initially clean Rh(111) after adsorption of 1.3 Cl atoms per nm², 0.75 nm² cell by r2SCAN+rVV10 (remark: its electronic state is in doubt; r2SCAN+rVV10's magnetism here may be an artefact) => mean Bader charge (added Cl bonded to 3 Rh, in an fcc hollow) -0.41 e, mean Cl-Rh bond length (added Cl bonded to 3 Rh, in an fcc hollow) 2.427 Å
initially bare Co(0001), after adsorbing 28.5 H per nm², 0.63 nm² cell by r2SCAN+rVV10 (remark: a lower structure may exist) => mean Bader charge (added H bonded to 3 Co, in an hcp hollow) -0.31 e, mean H-Co bond length (added H bonded to 3 Co, in an hcp hollow) 1.718 Å
F-substituted H/4H-SiC(000-1) (one H atop each outermost C, 1.0 H per nm² replaced), 0.98 nm² cell by r2SCAN+rVV10 (remark: on the hexagonally stacked one of this polytype's two terraces) => mean Bader charge (added F bonded to 1 C) -0.65 e, mean F-C bond length (added F bonded to 1 C) 1.461 Å
TiO2-terminated tetragonal SrTiO3 (001), bare before modification, with 2.5 O/nm² substituted by 2 F each, 1.21 nm² cell by r2SCAN+rVV10 => mean Bader charge (added F bonded to 2 Sr and 2 Ti) -0.81 e, mean F-Sr bond length (added F bonded to 2 Sr and 2 Ti) 2.593 Å, mean F-Ti bond length (added F bonded to 2 Sr and 2 Ti) 2.152 Å
GaN(0001) with F:Ga(top) = 3:4 after 7.6 HF per nm² have adsorbed, 1.05 nm² cell by r2SCAN+rVV10 (remark: a rebuilt layer, which a real surface needn't reach; the polar slab has an unscreened field) => mean Bader charge (added F bonded to 2 Ga, with at least one of those over 0.6 Å above it) -0.78 e, mean F-Ga bond length (added F bonded to 2 Ga, with at least one of those over 0.6 Å above it) 1.967 Å
initially bare WO3(001) (monoclinic phase) + 2.8 HCl/nm² adsorbed, 1.08 nm² cell by r2SCAN+rVV10 => mean Bader charge (added Cl bonded to 1 W) -0.54 e, mean Cl-W bond length (added Cl bonded to 1 W) 2.390 Å
initially bare Si(111)-(2×2) adatom–rest-atom surface after adsorption of 2.0 HBr per nm², 1.53 nm² cell by r2SCAN+rVV10 (remark: a rebuilt layer, which a real surface needn't reach) => mean Bader charge (added H bonded to 1 Si) -0.66 e, mean H-Si bond length (added H bonded to 1 Si) 1.495 Å
H-terminated Ge(110) (one H per top Ge atom) with 2.2 H per nm² replaced by Cl, 1.36 nm² cell by r2SCAN+rVV10 => mean Bader charge (added Cl bonded to 1 Ge) -0.57 e, mean Cl-Ge bond length (added Cl bonded to 1 Ge) 2.199 Å
AlN(0001) with 75% of the surface Al atoms terminated by OH and 25% by H2O, after adsorption of 2.0 HF/nm², 1.00 nm² cell by r2SCAN+rVV10 (remark: a rebuilt layer, which a real surface needn't reach; the polar slab has an unscreened field; the starting surface has a lower form) => mean Bader charge (added F bonded to 1 Al) -0.89 e, mean F-Al bond length (added F bonded to 1 Al) 1.677 Å
CoSi2(111) with Si–Co–Si trilayer termination and 0.9 Br atoms nm⁻² adsorbed on the initially clean surface, 1.10 nm² cell by r2SCAN+rVV10 => mean Bader charge (added Br bonded to 1 Co and 1 Si) -0.54 e, mean Br-Co bond length (added Br bonded to 1 Co and 1 Si) 2.508 Å, mean Br-Si bond length (added Br bonded to 1 Co and 1 Si) 2.353 Å